Calculated properties

| crystal | symmetry | case | theory | remark | result | observed |
|---|---|---|---|---|---|---|
| Ni3Au2CuSn6 | P-3m1 | - | PBEsol | - | density of states within about 0.4 eV of the Fermi energy 0.428 states/eV per atom; modulus of rigidity (Hill average) 40.90 GPa; aggregate Young's modulus Y (VRH) 109.4 GPa; elastic stiffness constant C11 152.1 GPa; elastic stiffness constant C12 96.18 GPa; elastic stiffness constant C13 84.82 GPa | - |
| YbAgO2 | R-3m | neutral H interstitial, 28-atom cell | rMS-RPBEl | - | density of states within about 0.4 eV of the Fermi energy 0.146 states/eV per atom | - |
| Pd5Se | C2/m | (010) surface, 4.3 Å film | PBEsol | - | WF 4.99 eV | - |
| Y2OBr2 | C2/m | - | LDA | - | density of states within about 0.2 eV of the Fermi energy 0.668 states/eV per atom | - |
| AgCu2O4 | #2 | Cd_Cu (site 1 of 2), Cd doping level: 25% | LDA | - | density of states within about 0.4 eV of the Fermi energy 0.406 states/eV per atom | - |
| Ti3Sn | #221 | La_Ti, sublattice concentration 1/24 | r2SCAN+SOC | - | density of states within about 0.4 eV of the Fermi energy 1.297 states/eV per atom | - |
| La4RuAu | C2/c | (010) surface, 12.7 Å film | PBEsol | - | density of states within about 0.2 eV of the Fermi energy 1.168 states/eV per atom | - |
| Al5NP4 | #44 | - | PBEsol | - | formation energy -0.64 eV per atom | - |
| NbMoGe4 | #12 | - | r2SCAN | - | formation energy -0.17 eV per atom | - |
| Sn4SeSTe2 | #6 | - | SCAN | doubtful: it includes the strain energy of another functional's geometry | formation energy -0.28 eV per atom | - |
| Zr6PdIn | #139 | (100) slab, 11.0 Å thin film | WC | - | density of states within about 0.2 eV of the Fermi energy 1.227 states/eV per atom | - |
| BaPdP | #109 | (110) slab, 12.4 Å thin film | HSE06 | doubtful: it includes the strain energy of another functional's geometry | surface formation energy 0.59 J/m² | - |
| thortveitite-type Sc2Ge2O7 | C2/m | (110) surface, 5.1 Å film | HSE06 | - | valence band maximum below the vacuum level 8.27 eV | - |
| MgAu2Bi | P4/mmm | (110) surface, 4.8 Å film | BEEF-vdW | - | density of states within about 0.2 eV of the Fermi energy 0.499 states/eV per atom | - |
| calcium difluoride | #136 | - | PBE0 | - | modulus of rigidity (Hill average) 25.04 GPa; aggregate Young's modulus Y (VRH) 66.85 GPa; elastic stiffness constant C11 76.62 GPa; elastic stiffness constant C12 63.95 GPa; elastic stiffness constant C13 49.62 GPa; elastic stiffness constant C33 138.8 GPa | CaF2 (Fm-3m): Young's modulus 109.6 GPa (polycrystal, 298 K, Hill average computed from single-crystal elastic constants); CaF2 (fluorite, Fm-3m): shear modulus 42.4 GPa (298 K, isotropic average) |
| Li2TeF6 | P-31m | - | TASK | - | hole eff. mass (directional harmonic avg.) 1.617 m0 | - |